Calculated properties

surface reaction RuCl2(CO)3_ads → RuCl2(CO)2_ads + CO_ads at the Al/Ru-terminated (110) surface of RuAl by RPBE//rev-vdW-DF2 (remark: the barrier may be too low, as DFT didn't follow the whole path; it probably has a faster way to split) → forward activation barrier from the adsorbed reactant 0.25 eV, transition-state energy relative to the gas-phase reactant -2.45 eV
single Al adatom on 1.5% biaxially tensile-strained Ir(111) by r2SCAN+rVV10 (remark: this method missed its lab check on metal adatoms; the program warned about an electronic state) → adsorption energy relative to the free atom (negative = bound) -4.925 eV
monoclinic ZrO2 (P21/c), N interstitial, net spin moment: 1 μB for charge -2, 0 μB for charge -3 by HISS (remark: one charge is never the lowest (negative U)) → total mass-weighted distortion ΔQ (-2/-3) 5.56 amu^½ Å, largest single-atom relaxation between charge states -2 and -3 0.45 Å
adsorbed Pb monomer on graphene by r2SCAN+rVV10 → shortest distance to an C atom at the most stable adsorption site 2.86 Å, elevation above the unadsorbed surface's outermost atom at the energetically lowest site 2.90 Å, Bader charge in the most favourable adsorption site 0.14 e, adatom local spin magnetic moment, magnitude, by Hirshfeld analysis at the energetically most favourable site 1.62 μB
Ti2AlN (P63/mmc), vacancy-mediated Na diffusion, substituting for Al, as a complex with a vacant Al site by optB86b-vdW on r2SCAN geometries (remark: the same calculation in r2SCAN missed its lab check) → activation energy of diffusion at a fixed vacancy concentration 0.75 eV
gaseous Si(OMe)2(OiPr), name: isopropoxodimethoxosilicon by binary-encounter-Bethe (BEB) theory on G0W0 levels//ωB97X-D3(BJ) (remark: this method missed its lab check) → maximum total EI cross section 23.0 Å²
H-passivated Ge(100)-(2×1), each dimer atom bonded to one H, reaction Ge-H* + TiCl4 → Ge-Cl* + TiHCl3 (ligand's swap with surface hydrogen), surface supercell of 1.28 nm² by transition-state theory on HSE06-D3(BJ)//r2SCAN+rVV10 (remark: not checked against measurements; the products lie above the transition state) → log10 k_ads→TS (k in s⁻¹) at 300 °C 2.9, log10 k_ads→TS (k in s⁻¹) at 400 °C 4.3
ordered Mg0.5Zn0.5O (Pmc21), F interstitial, atomically ordered alloy by r2SCAN with HSE06 band edges + a polaron self-interaction correction (remark: a lower state may be missing; a charge may not be stable) → no-phonon line energy for electron trapping by the defect in charge state 0 2.17 eV, Franck-Condon shift dFC for capture of an electron by a center of charge 0 1.47 eV, mean phonon energy ħω for electron capture at q = 0 47 meV, classical barrier for nonradiative electron capture in the 0 charge state 0.08 eV
an O vacancy near the interface of Al2SiO5 on GaN(0001), 4.8 Å into the amorphous Al2SiO5 from interface 2, the N face, (000-1), of GaN against Al2SiO5, at a site bonded to 3 Al, Fermi level at the VBM of GaN, against O2 molecules by HSE06 (remark: one site in one model; not checked against measurements) → E_form(q = +1) 3.17 eV
interstitial N near the interface of amorphous HfO2 on amorphous InGaZn4O7, 0.6 Å into the amorphous HfO2 from interface 2, bonded to 3 O at charge +5, bonded to 1 Hf + 1 In + 1 O + 1 Zn at charge -1 by r2SCAN (remark: one site in one model; includes a wider rearrangement of the stack; the defect moves or rebonds away from this site; not converged with the cell's size; the same calculation in HSE06 missed its lab check) → effective U for charge state 0 -0.09 eV
α-quartz SiO2 (P3221), Ge on Si's site next to a vacancy of O, net spin 0 μB at charge 0 and 1 μB at charge -1 by DD-r2SCAN (remark: the same atoms are lower as another defect; such values missed their lab check) → vertical optical transition energy for electron ionization at q = -1 3.93 eV, vertical emission energy for radiative hole capture at charge state -1 6.65 eV
rutile SnO2, Cd substituting for Sn, q = -1, S = 1/2, ~C_2h by r2SCAN on HSE06 geometries → combined contribution of all cadmium atoms to the net spin magnetisation 0.14 electrons, combined contribution of all oxygen atoms to the net spin magnetisation 0.87 electrons, combined contribution of all tin atoms to the net spin magnetisation -0.01 electrons
interstitial Nb in amorphous Ta75Si25, relaxed from the largest voids, site-averaged by r2SCAN (remark: this method missed its lab check; a learned potential made the glass; some hops end in hardly any well; single hops understate the barrier to diffusion) → single-hop diffusion barrier, easiest hop 1.86 eV, insertion energy at the transition state of the easiest hop, with respect to bulk Nb 3.17 eV
bare Cu(111), surface Cu atom (bonded to 9 Cu, and to In of the adsorbate; 0.1 Å below the adsorbate-free surface's top heavy atom; one of 3 alike) beside intact adsorbed InCl3, coverage 1.14 per nm² by RPBE ΔSCF on r2SCAN+rVV10 geometries (remark: its lab check passed, but had no case like this; at best metastable, as a reacted form is lower) → BE(Cu 2p3/2) relative to the Fermi edge with single-line experimental calibration 932.83 eV, copper 2p3/2 core-electron binding energy shift (ΔCEBE) from the same level in the substrate 0.02 eV
In substituting for Ta in amorphous Ta50Si20N30, avg. over sites by PBEsol on r2SCAN geometries (remark: not checked against measurements; a learned potential made the glass; sites were chosen for an easy hop of the host's atom) → solute–vacancy binding energy for an adjacent Ta vacancy (positive = attraction) 0.52 eV
the reactant complex of the gas-phase ligand exchange ScCp3 + AlCl3 → ScCp2Cl + AlCpCl2, singlet by PBE0-D3(BJ)//ωB97X-D3(BJ) (remark: not checked against measurements) → H − H(separated reactants) at 298 K -115.3 kJ/mol
monoclinic Ga2O3, Zn substituting for Ga next to Zr substituting for Ga, charge +1, spin 1/2, on the Ga site with 4 O at a mean 1.84 Å and the Ga site with 6 O at a mean 2.00 Å, about C1 symmetry, nucleus: Ga with 6 O at 1.92 to 2.06 Å, 2.02 Å from the atom with the most spin by HSE06 (remark: the sign means little, as η is near 1) → ⁶⁹Ga nuclear quadrupole coupling eQV_zz/h -10.4 MHz, quadrupolar asymmetry parameter ηQ 0.95
amorphous indium gallium zinc oxide with an atomic ratio of In:Ga:Zn = 10:1:1, In atom (neighbours O at 2.13, 2.15, 2.18, 2.36 and 2.41 Å; H at 1.84 Å; nearest metal In at 3.00 Å; 1.84 Å from the defect) at an O vacancy holding one H (charge -1; as H on metal; the missing O was bonded to 3 In; nearest metals In at 1.8 Å, In at 2.2 Å, In at 2.2 Å, In at 2.9 Å and In at 3.6 Å) by HSE06 ΔSCF on r2SCAN geometries (remark: not checked against measurements; a learned potential made the glass; it may ionize in a larger cell; metals trap two of the electrons, and in HSE06 such forms are almost never as stable as charge +1; without the cell's charged background, about 0.2 eV higher per unit of positive charge) → In 3d core-level shift (CLS) from the mean In binding energy in the pristine film 0.02 eV
V-doped β-Ga2O3 (C2/m, 1.67% of Ga sites substituted, 6.3×10²⁰ cm⁻³), uncharged dopants in a regular array, each next to 6 oxygen atoms, r2SCAN lattice as before doping, SOC ignored by TASK on r2SCAN geometries (remark: not checked against measurements) → total magnetic moment per dopant 2 μB, μ(V) 1.98 μB, contribution of V's neighbours to the magnetic moment -0.16 μB
aqueous-phase [Ce(C6H15NO3)(H2O)5]3+, capped square antiprismatic, doublet, ligand bound by 3 alcohol OH and 1 amine N, protonated at coordinated alcohol O ×3; ligand, in any protonation state: triethanolamine by B3LYP-D4/C-PCM with no outer waters → length of the O–H bond to the most positive H atom 0.970 Å, zero-point energy 901.1 kJ/mol, CN(Ce) 9
In vacancy in the interface region of Al2O3 on In-terminated InP(001), d = 1.2 Å from interface 1 on the InP side, upper InP (001) face with cation termination contacting Al2O3, 2×O + 2×P coordination by HSE06 (remark: one site in one model; a metastable level; the defect moves or rebonds away from this site; includes a wider rearrangement of the stack; not converged with the cell's size; a charge may be bound only by the small cell; this method missed its lab check; includes rebonding) → position of the vertical +2 → +1 level above the top of the valence band of InP 1.15 eV, relaxation energy after the vertical transition from charge +2 to +1 0.94 eV, mass-weighted distortion ΔQ (+2/+1) 24.4 amu^½ Å
hexagonal GaN, F substituting for N next to Mn substituting for Ga, charge +1, spin 5/2, about Cs symmetry, nucleus: Ga with 4 N at 1.92 to 1.96 Å, 3.08 Å from the atom with the most spin, mean of 2 alike by DD-PBE0 on HSE06 geometries → site spin magnetisation (Voronoi-cell integration) 0.009 electrons
amorphous GaZnO_x (Ga/Zn = 5/1), O atom (neighbours Ga at 1.88 Å (which has 5 O), Ga at 2.01 Å (5 O), Zn at 2.02 Å (4 O), Zn at 2.30 Å (4 O)), defect-free, melt-quenched sample 5, broadened by 1 eV, energy scale aligned to the experimental peak of ZnO by r2SCAN with a full core hole (remark: not checked against measurements; a learned potential made the glass) → maximum cross-section σ_max of the 1st of 3 O K-edge absorption peaks 1.06 Mb, O K-edge XAS peak cross-section (peak 2 of 3) 0.99 Mb, O K-edge XANES intensity at the top of peak 3 of 3 (as a cross section) 0.57 Mb
cristobalite-like GeSe2 (I-42d), Ta interstitial, atoms exchanged with reservoirs of the pure elements by rev-vdW-DF2 with HSE06 band edges (remark: a lower state may be missing; not checked against measurements) → formation energy ΔEf with the Fermi level at the center of the bandgap 0.75 eV, preferred defect charge q with the electron chemical potential at mid-gap 0.00 e